Computed values

Q: What does DFT (r2SCAN) give for interstitial Al in wurtzite ZnO (P63mc) (charge +3) (remark: its structure depends on the supercell's size)?
A: The nearest-neighbor Al–O distance is 1.75 Å, the d(Al–O) for the 2nd–3rd nearest O atoms is 1.79 Å, the interatomic distance r(Al–O) to the 4th closest O atom is 1.81 Å and the nearest-neighbor Al–Zn distance is 2.61 Å.

Task: estimate the DFT (PBEsol) result for an Al atom occupying a Sn lattice site (Al<sub>Sn</sub>) in tetragonal rutile tin(IV) oxide (neutral charge state with 1 unpaired electron).
Answer: Al–O distance to the 6 nearest O neighbors 1.96 Å